We ran r2SCAN molecular dynamics on the recoil ejection of F from the surface of (111)-oriented Si slab terminated with one H per top atom and then given 5.2 F-for-H substitutions per nm² (outward normal impulse on an outermost fluorine atom bound to 1 surface silicon atom, 1.15 nm² simulation cell at 0 K) (remark: not checked against measurements) and found that its estimated residual outward kinetic energy of F after escape, for a recoil energy of 6.702 eV is 0.15 eV and its estimated residual outward kinetic energy of F after escape, for a recoil energy of 8.368 eV is 2.10 eV.